triclinic ordered HgSe₀.₂₅Te₀.₅S₀.₂₅ (P1) by PET-OMAD-S+D3(BJ) (machine-learned potential) → mean atomic volume 28.4 Å³/atom